DFT results

Calculations on the Te–Zn complex (TeSi–ZnSi) in diamond cubic elemental silicon (space group Fd-3m, #227) (charge +1, spin 1/2, about Cs symmetry, nucleus: Si with 4 Si at 2.36 to 2.37 Å, 2.36 Å from the atom with the most spin, mean of 2 alike) with r²SCAN on HSE06 geometries (remark: probably depends on the cell's size; the isotropic part lacks core polarization) yield a Fermi-contact hyperfine coupling a for silicon-29 of -6.31 MHz and an anisotropic HF interaction constant b for ²⁹Si (defined by A∥ = a + 2b) of -4.11 MHz.
With r²SCAN on HSE06 geometries, we obtain for the Si–Si complex (SiHf–SiHf) in hafnium dioxide (HfO2) (space group Pca21, #29) (charge -1, spin 1/2, about C1 symmetry, nucleus: Si with 3 O at 1.65 to 1.69 Å, part of the defect and with the most spin) (remark: this charge is never the stable one; the electron may be partly the host's own; the isotropic part lacks core polarization) a Fermi-contact hyperfine coupling a for silicon-29 of -1513 MHz and an anisotropic HF interaction constant b for ²⁹Si (defined by A∥ = a + 2b) of -59.8 MHz.